Computed values

Q: What does HSE06 give for Fe₈Sn (I4/mmm, No. 139)?
A: The mean density of states in a window of roughly ±0.2 eV centred on EF is 0.523 states/eV per atom, the electron spin polarization in an energy window around EF is -59.67 % and the maximum site-projected spin moment is 2.925 Bohr magnetons.

Q: What does AM05 give for the MoPt₅Cu₄ (101) surface (P4/mmm, No. 123) (film thickness 8.2 Å) (remark: doubtful: it includes the strain energy of another functional's geometry)?
A: The surface energy γ is 2.50 J/m^2.

Task: estimate the PET-OMat-S (machine-learned potential) result for a S-for-Br substitution (6-fold site) in CsLi₂BaBr₅ (P4/mmm, No. 123) (1-in-20 replacement).
Answer: energy of substitution 2.71 eV

Q: What does r²SCAN give for a Cd-for-Ga substitution (next to 4 As) in ordered GaP₀.₃₇₅As₀.₃₇₅Sb₀.₂₅ (Amm2, No. 38) (1-in-16 replacement)?
A: The energy of substitution is 0.84 eV.

Q: What does r2SCAN+SOC give for Ba2MgAu (P4/mmm)?
A: The mean density of states in a window of roughly ±0.2 eV centred on EF is 0.995 states/eV per atom.

Task: estimate the HSE03 result for Ca₂MgAu₄Ga₃ (P4̄m2, No. 115).
Answer: mean density of states in a window of roughly ±0.4 eV centred on EF 0.389 states/eV per atom

Task: estimate the LDA result for the V₉Ir (100) surface (C2/m, No. 12) (film thickness 12.0 Å) (remark: doubtful: it includes the strain energy of another functional's geometry).
Answer: surface energy γ 3.78 J/m^2

Q: What does PET-OMAD-S (machine-learned potential) give for a La-for-Ca substitution in ordered CaRh₂In₀.₅Ga₁.₅ (C222, No. 21) (1-in-6 replacement)?
A: The energy of substitution is -0.62 eV.

Q: What does r2SCAN+D3(BJ) give for a Sb-for-Te substitution (next to 3 Ta) in TaW₃Se₆Te₂ (P3m1, No. 156) (1-in-6 replacement)?
A: The lattice constant a is 3.348 Å, the unit-cell parameter c is 26.97 Å, the average distance from the dopant site to its 3 nearest neighbors is 2.952 Å and the lattice volume change on a per-atom basis is -1.147 %.

Q: What does PBEsol give for a (101̄0) surface slab of Sr₂Zn₆Ga₃ (thickness: approx. 13 Å, indexing: ordered cell)?
A: The computed bandgap energy is 0.00 eV.

Task: estimate the PBEsol result for the ScFe₆Ge₄ (0001) surface (R3̄m, No. 166) (film thickness 19.6 Å) (remark: not the ground state).
Answer: surface energy γ 1.78 J/m^2

Q: What does r²SCAN give for the Co₇Ga₃ (010) surface (C2/m, No. 12) (film thickness 6.0 Å)?
A: The mean density of states in a window of roughly ±0.2 eV centred on EF is 0.529 states/eV per atom, the electron spin polarization in an energy window around EF is -40.60 % and the maximum site-projected spin moment is 2.104 Bohr magnetons.

Q: What does PET-OMat-S (machine-learned potential) give for the In₂AlSb₃ (010) surface (Cm, No. 8) (film thickness 5.8 Å)?
A: The surface energy γ is 0.20 J/m^2.

Q: What does HISS give for a Fe-for-Ni substitution (site 4 of 5) in PtNi₇Ge₈ (Cm, No. 8) (1-in-14 replacement)?
A: The mean density of states in a window of roughly ±0.4 eV centred on EF is 0.193 states/eV per atom.

Q: What does HSE06 give for the HfNiGe₂ (100) surface (P4/nmm, No. 129) (film thickness 3.8 Å)?
A: The work function φ is 4.59 eV.

Task: estimate the PET-OMAD-S+D3(BJ) (machine-learned potential) result for ZnPSeS₂ (C2/m, No. 12).
Answer: compression modulus 43 GPa

Task: estimate the r2SCAN+rVV10 result for TaVCr2W2Mo2 (P-4m2).
Answer: mean density of states in a window of roughly ±0.4 eV centred on EF 0.519 states/eV per atom

Q: What does HSE12s give for a nanosheet of ordered GaSe₀.₅S₀.₅ (Pm, No. 6) (thickness 1 layer)?
A: The computed Eg (direct) is 3.142 eV.

Task: estimate the PBEsol result for MgZn₅STe₄Se (Pm, No. 6).
Answer: mh* (harmonic average over directions) 0.219 m_0 and mixing energy relative to MgZn₅SSe₅ and MgZn₅STe₅ in the Pm structure 15.78 meV atom⁻¹

Task: estimate the DSH result for a neutral O monovacancy (next to 1 Cd and 5 Zn) in CdZn₅O₆ (C2/m, No. 12) (24-atom supercell).
Answer: computed maximum gap around the Fermi energy 2.030 eV and computed energy gap between occupied and unoccupied states 2.030 eV

Task: estimate the PET-OMat-S (machine-learned potential) result for ordered Ba₀.₇₅Sr₀.₂₅LaNSe (P1, No. 1).
Answer: compression modulus 38 GPa

Task: estimate the r2SCAN+D3(BJ) result for YSc₂Pd₄In (R3̄m, No. 166).
Answer: mean density of states in a window of roughly ±0.2 eV centred on EF 0.510 states/eV per atom

Q: What does LDA give for a neutral Cs monovacancy in cesium octahydrotriborate (Cmcm, No. 63) (72-atom supercell, elemental reference states) (remark: doubtful: it includes the strain energy of another functional's geometry)?
A: The formation energy is 5.80 eV.

Task: estimate the HSE06 result for the cuprous oxide (101) surface (P4₃2₁2, No. 96) (film thickness 3.5 Å).
Answer: mean density of states in a window of roughly ±0.2 eV centred on EF 0.436 states/eV per atom

Q: What does SevenNet-l3i5 (machine-learned potential) give for ScV₂ (I4/mmm, No. 139)?
A: The heat of formation is 0.10 eV/atom.

Task: estimate the HSE06 result for a neutral As monovacancy (site 2 of 2) in Y₆As₃TeS₂ (C2/m, No. 12) (36-atom supercell).
Answer: mean density of states in a window of roughly ±0.4 eV centred on EF 0.319 states/eV per atom

Task: estimate the SOGGA result for a neutral Ga monovacancy (next to 1 N) in Ga₅N₂PAs₂ (Cm, No. 8) (30-atom supercell).
Answer: computed energy gap between occupied and unoccupied states 0.000 eV

Task: estimate the PBEsol result for In substituting for Zn in ScAg2ZnF7 (Imm2) (1 in 4).
Answer: energy of substitution -0.07 eV

Q: What does TM give for the MgScZr₂ (110) surface (Pmm2, No. 25) (film thickness 5.1 Å)?
A: The computed bandgap energy is 0.00 eV.

Q: What does HSE06 give for a neutral S monovacancy (next to 4 Zn) in ordered Cd₀.₂Zn₀.₈S₀.₄Te₀.₆ (Cm, No. 8) (30-atom supercell, elemental reference states) (remark: doubtful: it includes the strain energy of another functional's geometry)?
A: The formation energy is 3.14 eV.

Q: What does rVV10 give for Si₂OSe₃ (C2/m, No. 12)?
A: The mh* (harmonic average over directions) is 1.702 m_0.

Q: What does HSE06 give for the (100) surface of BaRh2Zn2 (I4/mmm) (4.5 Å film)?
A: The work function φ is 3.42 eV.